Simulation summary

1T-hafnium ditelluride, Pd_Hf, 1 in every 9 substituted; HSE06 hybrid DFT (remark: doubtful: it includes the strain energy of another functional's geometry); substitution energy: 2.6 eV